First-principles data

r2SCAN+SOC run on CsRbH2Se2 in Pm finished: formation energy = -0.8 eV per atom
DFT-r2SCAN run on Li4S3OH4 in Pm finished: formation energy = -1.0 eV per atom
MACE-MPA-0 (machine-learned potential) run on diboron trioxide-II finished: formation energy = -2.5 eV per atom [experiment: B2O3 (hexagonal, P3121): formation enthalpy -1273.5 kJ/mol (298 K)]
RPA@PBEsol run on ZrNbFe2 in P4/mmm (remark: doubtful: it includes the strain energy of another functional's geometry) finished: formation energy = -0.1 eV per atom